DFT results

Task: estimate the DD-r2SCAN result for the S-N pair (S_{Si}–N_{i}) in Si (total magnetic moment 0 μB for q = +1 and 1 μB for q = 0) (remark: depends on the cell's size; such values missed their lab check).
Answer: full width at half maximum of the emission band at 0 K for electron capture at charge +1 0.06 eV and photoluminescence linewidth at 0 K for recombination of a valence-band hole with the defect in charge state 0 0.08 eV

Task: estimate the DFT (r2SCAN) result for an O atom (bonded to 2 In and 1 Ga; 3.30 Å from the defect) at an O vacancy (charge 0; the missing O was bonded to 1 In and 2 Ga; nearest metals Ga at 1.6 Å, In at 2.2 Å, Ga at 3.1 Å, Ga at 3.7 Å and In at 3.8 Å) in a-In-Ga-O (cation ratio In:Ga = 1:1) (remark: not checked against measurements; a learned potential made the glass; with the core hole its sign may differ).
Answer: initial-state ΔBE(O 1s) vs. the O mean in the defect-free film -0.46 eV and O 1s binding energy shift in the initial-state approximation, relative to the same atom without the defect -0.26 eV

Q: What does transition-state theory on r2SCAN+rVV10 (no better than guessing on published processes) give for the initial uptake of MoCl5 after the inhibitor imidazole (100 Pa; a full layer wherever it stays) on bare Mo(110) versus amorphous Si3N4 with 4.3 NH2 and 4.3 NH per nm² (precursor at 10 Pa) (remark: this method missed its lab check on sticking probabilities; first steps on ideal surfaces, not a film's selectivity; one patch of a glass that a learned potential made; the slab has a lower form; this approach missed its lab check on selectivity; uptake on Mo(110) may be too high; uptake on Si3N4 is rough)?
A: The log10 of the relative uptake rate on Mo(110) versus Si3N4 at 250 °C is 0.0, the log10 of the relative uptake rate on Mo(110) versus Si3N4 at 400 °C is 0.1 and the log10 of the relative uptake rate on Mo(110) versus Si3N4 at 550 °C is 0.5.

Task: estimate the hybrid DFT (HSE06) result for an adatom of H on free-standing monolayer GaSe (remark: the same atoms are lower as another defect; such sites, shapes and spins missed their lab check).
Answer: H height above the top atomic layer in charge state 0 1.20 Å, Bader (QTAIM) charge of the H atom, q = 0 -0.07 e, μ_spin, net, at charge -1 0.0 μ_B, separation between the H atom and its closest neighbour, Ga, for q = -1 1.56 Å, H height above the top atomic layer in charge state -1 2.20 Å and Bader (QTAIM) charge of the H atom, q = -1 -0.36 e

Task: estimate the r2SCAN + Boltzmann transport with a constant mean free path result for CaRhSn2 [Cmcm, #63] (r2SCAN-optimized geometry with lattice parameters a < c < b) (remark: this method missed its lab check; a component's sign depends on the scattering that is assumed).
Answer: normal Hall coefficient at 295 K (low field along a, negative for n-type conduction) -1.16 ×10⁻¹⁰ m³/C, ordinary RH at 295 K (H ∥ b, low-field limit, negative if electron-like) 6.32 ×10⁻¹⁰ m³/C, RH (ordinary, B → 0, B ∥ c, T = 295 K, negative if electron-like) 2.53 ×10⁻¹⁰ m³/C and orientationally averaged weak-field ordinary Hall coefficient at 295 K 2.56 ×10⁻¹⁰ m³/C

Task: estimate the r2SCAN-D4/SMD//B3LYP-D4 result for the cleavage of the Ge-O bond in the Ge model cluster GeH(GeH3)2-OH by aqueous HF (3 added explicit waters, c(etchant) = 1 mol/L, along the associative path) (remark: this method missed its lab check).
Answer: ΔG(separated reactants → reactant complex) at 25 °C 12.4 kJ/mol, first transition-state Gibbs energy referenced to infinitely separated reactants (germanium–fluorine bond formation and 4 hydrogen transfers, 25 °C) 54.7 kJ/mol, G_rel of the intermediate (adduct, 25 °C, separated reactants as reference) 12.5 kJ/mol and Gibbs energy ΔG of the post-reactive complex relative to the reactants at infinite separation (25 °C) 16.0 kJ/mol

Task: estimate the PBE0-D3(BJ) result for gaseous ZnCl(OAc).
Answer: R(Zn-Cl), central atom-ligand 2.083 Å, minimum Zn-O distance from the central atom to a ligand 2.000 Å, max. Zn-O bond length (central atom to ligand) 2.003 Å, intrinsic atomic orbital partial charge on the central zinc 1.41 e and q_Bader(Zn), central atom 1.23 e

Task: estimate the DFT (PBEsol) result for polar o-Hf0.5Zr0.5O2 with 12.5% of the cations replaced by Yb and 3.12% of the O sites left vacant as compensation (stress-free boundary conditions, one quasirandom Hf14Zr14Yb4O62 simulation cell, whole-cell polarization switching that swaps polar and spacer layers) (remark: not checked against measurements).
Answer: transition-state energy for polarization switching, relative to the initial polar state 38.9 meV per formula unit, energy of the switched state relative to the initial state, with the dopant sites unchanged 37.5 meV per formula unit and Ps along c (ΔP/2) 41.2 μC/cm²

Q: What does rev-vdW-DF2 give for the reaction RuCp2* → Ru(Cp)* + (Cp)* on Ru(0001) precovered with 1.9 (Cp) per nm² (supercell area of 1.59 nm²) (remark: DFT didn't follow the whole path)?
A: The r(Ru···C) of the scissile bond in the transition structure is 2.17 Å, the modulus of the imaginary harmonic frequency of the transition structure on a rigid slab is 113 cm^-1, the q_Bader(ads) at the TS is -0.41 e and the ZPE correction to the forward barrier is -0.18 eV.

Task: estimate the binary-encounter-Bethe (BEB) theory on Hartree-Fock orbitals with an ωB97M-V threshold result for gaseous RuCp(allyl)(CO) (name: (allyl)(carbonyl)(cyclopentadienyl)ruthenium) (remark: not checked against measurements; Hartree-Fock's electronic state may differ from DFT's).
Answer: electron-impact ionization rate constant (Maxwellian EEDF, Te = 2 eV) 1e-15 m³/s, electron-impact ionization rate constant (Maxwellian EEDF, Te = 3 eV) 6.5e-15 m³/s, electron-impact ionization rate constant (Maxwellian EEDF, Te = 5 eV) 3.6e-14 m³/s and electron-impact ionization rate constant (Maxwellian EEDF, Te = 10 eV) 1.8e-13 m³/s

Q: What does r2SCAN+rVV10 give for atomic F adsorbed on fluorinated monoclinic HfO2(001), with 7.6 bridging F per nm² (coverage of 0.95 nm⁻²) (remark: one of several forms of this termination; the surface is metastable, as it has a lower form)?
A: The shortest bond length between an F atom of the adsorbate and an Hf atom of the surface is 1.92 Å.

Task: estimate the r2SCAN+rVV10 result for a slab model of the monoclinic ZrO2 (-101) surface (P21/c, free-standing, 8 cation layers) (pristine surface, (2×1) cell) (remark: not checked against measurements).
Answer: effective coordination number in cation layer 1 from the surface, averaged over both faces 4.8, effective coordination number in cation layer 2 from the surface, averaged over both faces 6.8, effective coordination number in cation layer 3 from the surface, averaged over both faces 6.9 and effective coordination number in cation layer 4 from the surface, averaged over both faces 6.8

Task: estimate the PBEsol ΔSCF on r2SCAN+rVV10 geometries result for a surface O atom (bonded to H and 3 Ti; level with the surface's top heavy atom; one of 4 alike) of TiN(111) with a mixed O/OH termination (O:OH = 2:1) filling all sites of the next N layer (remark: its lab check passed, but had no case like this; an idealized termination).
Answer: oxygen 1s electron binding energy below the Fermi level after calibration against a single experimental peak 532.58 eV

Q: What does RPBE//r2SCAN+rVV10 give for the etch reaction HfF4(s) + 4 HCOOH(g) → Hf(HCOO)4(g) + 4 HF(g) of HfF4 bulk [C2/c] (remark: only r2SCAN+rVV10 has a lab check's verdict)?
A: The overall reaction energy, normalised to the number of atoms removed is 2.19 eV.

Q: What does RPBE + transition-state theory with a kT/h prefactor give for near-interface regular Zn–O bond, a-HfO2 on a-InGaZn4O7 (0.2 Å into the amorphous HfO2 from interface 1, total charge 0, reaction: Zn-O + H2 → Zn-H + H-O) (remark: one path at one site in one model; an end point may not be fully relaxed; not checked against measurements)?
A: The zero-point-corrected log10 of the reverse reaction rate in s⁻¹ at 125 °C is 1.4 and the zero-point-corrected log10 of the reverse reaction rate in s⁻¹ at 400 °C is 6.3.

Task: estimate the DFT (r2SCAN) result for a Zn atom (bonded to 4 O; to 5 O without the defect; 3.24 Å from the defect) at interstitial H (charge -1; as H on metal; nearest metals Ga at 1.6 Å, Ga at 2.9 Å, Ga at 3.1 Å, In at 3.2 Å and In at 3.2 Å) in a-In–Ga–Zn–O with cation ratio In:Ga:Zn = 1:4:1 (remark: such values missed their lab check; a learned potential made the glass; usually not the lowest form at this charge; includes a lasting rearrangement of the glass).
Answer: ⁶⁷Zn NMR quadrupolar coupling parameter C_Q 16.7 MHz and electric-field-gradient (EFG) asymmetry η 0.45